* β-phase Si3N4(0001) covered by 6.0 OH and 6.0 NH per nm², reaction O-H* + Ru(chd)(CO)3 → O-Ru(CO)3(chd·H)* (Ru(chd)(CO)3 = tricarbonyl(1,3-cyclohexadiene)ruthenium), 1.50 nm² slab cell, gas phase at 10 Pa: transition-state theory on optB88-vdW//r2SCAN+rVV10 (remark: r2SCAN+rVV10 missed its lab check on sticking probabilities; a lower path may exist; the slab has a lower form; with estimated vibrations) log10[k(250 °C)/s⁻¹] for the adsorbed precursor state reacting 2.1
* an O vacancy near the interface of amorphous ZrO2 on amorphous SiO2, 0.3 Å into the amorphous ZrO2 from interface 1, total charge 0, reaction: the O vacancy + H2 → 2 H on its cations: HSE (remark: one path at one site in one model; the H2 is bound to the site; the reactants have a lower arrangement; not checked against measurements) energy of the reaction-path starting point relative to the neutral site and H2 at infinite separation 0.55 eV
* neutral Mg atom interacting with a neutral Lu atom in vacuum, lowest-energy state found, μ > 0 for Lu(δ+) polarity: scalar-relativistic r2SCAN dipole at 2 Å internuclear separation 1.99 D, dipole at 2.2 Å internuclear separation 1.91 D, dipole at 2.4 Å internuclear separation 1.61 D, dipole at 2.6 Å internuclear separation 0.46 D, dipole at 2.8 Å internuclear separation 0.56 D, dipole at 3 Å internuclear separation 0.65 D
* MoOF2(ads) → MoOF(ads) + F(ads) on the Mo(111) surface: harmonic transition-state theory on rev-vdW-DF2 (remark: this method missed its lab check on barriers) decadic logarithm of the forward rate coefficient in s⁻¹ at 200 °C 10.7, decadic logarithm of the forward rate coefficient in s⁻¹ at 300 °C 11.1, decadic logarithm of the forward rate coefficient in s⁻¹ at 400 °C 11.4, log10 of the site-normalized backward rate constant in s⁻¹ at unit coverages, 300 °C 11.2
* gas-phase reaction Al(iPr-amd)(C2H5)2 → Al(iPr-amd)(C2H5) + C2H5, iPr-amd: N,N'-diisopropylacetamidinate: a collision-limit estimate on ωB97M-V//PBE0-D3(BJ) with Lindemann falloff (remark: not checked against measurements) log10 of an upper bound on the rate constant in s⁻¹ at 300 °C, in 100 Pa of N2 -11.8
* Si–O bond scission via acidic hydrolysis with H3O⁺(aq) in the SiF3–OB(OH)2 cluster model of borosilicate glass, associative pathway, 3 additional explicit waters, etchant concentration 1 mol/L: ωB97M-V/SMD//B3LYP-D4 (remark: this method missed its lab check; probably too high, as the hydronium must stay beside the bond) electronic energy of the reactant complex relative to the isolated reactants -29.3 kJ/mol, electronic energy of formation of the first intermediate (adduct) from the isolated reactants -41.4 kJ/mol, electronic energy at the second saddle point (forming Si···O bond) with the separated reactants taken as zero -3.8 kJ/mol, INT2 (adduct) electronic energy relative to infinitely separated reactants -35.1 kJ/mol, electronic energy of TS3 (H transfer) relative to the separated reactants -28.3 kJ/mol, third-intermediate (adduct) electronic energy relative to the reactants at infinite separation -29.6 kJ/mol
* Ru(C6H6)(tmm) adsorbed on Ru(0001), tmm: trimethylenemethane: detailed balance with unit sticking on r2SCAN+rVV10//rev-vdW-DF2 (remark: the same calculation in rev-vdW-DF2 missed its lab check on binding energies) log10 k_des (s⁻¹) at 200 °C -5.6, log10 k_des (s⁻¹) at 300 °C -1.8, log10 k_des (s⁻¹) at 400 °C 0.9
* Cl-terminated Si0.5Ge0.5(100)-(2×1) surface with one Cl per dimer atom, etch step (*Ge)(*Si)SiCl2 + Cl(g) → (*Si)SiCl3 + *Ge• (Cl• breaking the Si-Ge back bond, from the Si side; once the site has reacted with 1 Cl2), A = 1.22 nm² per surface cell: r2SCAN+rVV10 (remark: includes the strain of a crowded layer; its electronic state is in doubt; one random arrangement of the alloy) Si-Cl distance of the newly formed bond in the product 2.05 angstrom
* selenium at the Σ5 (210)[001] symmetric tilt grain boundary in fcc copper, Cu substitutional site, 1.1 Å off the boundary plane, 1 solute/0.86 nm²: r²SCAN (remark: this method missed its lab check) energy of the segregated solute minus that of the solute on a substitutional site in bulk Cu -0.95 eV
* solid Ru(C5H6ClO2)3 (C5H6ClO2 has SMILES CC(=O)C(Cl)=C(C)[O-]), C2/c molecular solid, 2 f.u. in each primitive cell, hypothetical packing borrowed from the analogous iron compound: rev-vdW-DF2 mass per unit volume 1.823 g cm⁻³, unit cell dimension along the unique axis 9.293 angstrom
* tetragonal P4mm BaTiO3(001) ferroelectric capacitor with Pt(001) electrodes under short-circuit boundary conditions, BaO-terminated film of 17 cation planes under -1% biaxial strain, fcc Pt electrodes coherently strained to the film, sharp interfaces, monodomain: TASK on r2SCAN+rVV10 geometries (remark: the same calculation in HSE06 missed its lab check) electron SBH at the interface on the tail side of the polarization vector 0.65 eV, φBn at the interface where P points from the film into the electrode 1.16 eV, hole Schottky barrier height with polarization pointing away from the interface 2.01 eV, EF − EV at the interface that the polarisation points towards 1.51 eV
* amorphous SiO2 surface with Si-CH3 species at an areal density of 4.1 nm⁻², C atom (in C2H4; bonded to 2 H and C, and to C of the surface) of reacted C2H4 (turned into C3H7 (with CH3 from the slab, on Si)), 0.69 nm⁻² coverage: r2SCAN ΔSCF on r2SCAN+rVV10 geometries (remark: not checked against measurements; one small patch, and a learned potential made the glass; other products may be lower) C 1s core-electron binding energy shift (ΔCEBE) relative to C bound to 2 H and C in an isolated C2H4 molecule -1.00 eV, initial-state C 1s binding energy shift with respect to C bound to 2 H and another C in gaseous C2H4 -0.01 eV, final-state contribution to the C 1s core-level shift relative to C bonded to 2 H and C in gas-phase C2H4 -0.99 eV
* Σ19 (331)[1-10] symmetric tilt grain boundary in bcc Nb: r²SCAN (remark: this method missed its lab check) excess energy of the grain boundary per unit area 1.147 J m-2, excess volume per area, ΔV/A 0.12 angstrom
* clean TiN (100) facet, reaction Hf(NMe2)4 → C8H23HfN4* + H* (by C-H scission, on the surface's metal atoms; Hf(NMe2)4 = tetrakis(dimethylamido)hafnium) at a full inhibitor layer of bis(dimethylamino)dimethylsilane (bound by SiMe2(NMe2)2 → SiC4H12N* + C2H6N*; 1.1 per nm²), less one molecule per cell,, slab cell with a surface area of 1.78 nm²: r2SCAN+rVV10 reacting C-H distance at the transition state 1.64 angstrom, reacting H-Ti distance at the transition state 1.78 angstrom, reacting C-Ti distance at the transition state 2.47 angstrom
* F-terminated amorphous Al2O3 (7.2 F nm⁻²), surface Al atom (bonded to 2 F and 2 O, and to Cl of the adsorbate; 0.1 Å below the adsorbate-free surface's top heavy atom) beside intact adsorbed BCl3, 0.90 nm⁻² coverage: PBEsol ΔSCF on r2SCAN+rVV10 geometries (remark: its lab check passed, but had no case like this; one small patch, and a learned potential made the glass; the surface is metastable, as it has a lower form; partly dissociated, with a bond stretched by over 18%; at best metastable, as a reacted form is lower; a bond of the surface opens) Al 2p3/2 CLS relative to the substrate component 0.10 eV
* H at the Rh(111)/TiN(111) coincidence interface with N-terminated TiN, one solute per 1.00 nm² of interface, lattice-matched at 16:13 surface cells with a 13.9° twist, mismatch strain of -0.4% and -0.4% taken up by TiN: r²SCAN (remark: not checked against measurements; an idealized interface, with no sites tried inside the TiN; the host has moments that may be an artifact) ΔEFS of an interstitial solute, bulk Rh site to Rh fracture surface (negative if bound) -0.87 eV